[HSE06] Li₂PbSe₃ (Cmc2₁, #36): calculated smallest valence-to-conduction band separation at the same k-point = 1.73 eV
[r2SCAN] CuBS2 (I-42d): ΔH_f = -0.4 eV per atom
[r2SCAN] FeRu3Si6 (Pbcn): shear modulus G = 131 GPa, E-modulus = 326 GPa
[r²SCAN+rVV10] Ge₃In₂S₂Si (P3m1, #156): net magnetization = 0.0 Bohr magnetons per atom